- LuWO4Cl (P-1, No. 2): r2SCAN+rVV10 atomic volume 17 A^3/atom
- KVMoO6 (Cm, No. 8): DFT-PBEsol net magnetic moment μ 0.0 Bohr magnetons per atom
- BaZnS2 (C2/c, No. 15): DFT-r2SCAN net magnetic moment μ 0.0 Bohr magnetons per atom
- Tl3BSe3 (P21/m, No. 11): G0W0 with the Wannier-Mott model (from r2SCAN) G0W0-BSE energy of the first direct exciton 2.13 eV
- LaAu2Ge2 (I4/mmm, No. 139), NM calculation: DFT-r2SCAN modulus of rigidity (G) 37 GPa, modulus of elasticity 99 GPa
- Rb2ZnSiS4 (C2, No. 5): r2SCAN+rVV10 atomic volume 27 A^3/atom
- CaCu2O2 (I41/amd, No. 141): DFT-PBE formation energy -1.4 eV per atom
- LaRh3Pt2 (P6/mmm, No. 191): DFT-r2SCAN formation energy -0.6 eV per atom
- Ac2MoH6 (Fm-3m, No. 225): DFT-r2SCAN formation energy -0.5 eV per atom
- HfSnF8 (C2/c, No. 15): r2SCAN+rVV10 net magnetic moment μ 0.0 Bohr magnetons per atom
- LiNi2Ga (Fm-3m, No. 225): DFT-PBE net magnetic moment μ 0.0 Bohr magnetons per atom
- Y2MnSi2 (C2/m, No. 12): DFT-r2SCAN calculated density 4.75 g/cm³, energy relative to competing phases -27 meV per atom, atomisation energy per atom 4.94 eV per atom, density of states at the Fermi level 0.14 per eV per atom
- Ti5Al11 (P4mm, No. 99): DFT-r2SCAN net magnetic moment μ 0.0 Bohr magnetons per atom
- KLiF2 (I-42d, No. 122): DFT-HSE06 theoretical E_g 8.7 eV
- Ca2VO4 (Cmce, No. 64): DFT-r2SCAN (remark: the magnetic order is undecided) net magnetic moment μ 0.1 Bohr magnetons per atom
- Ti2NbH2 (I4/mmm): r2SCAN+D3 atomic volume 11 A^3/atom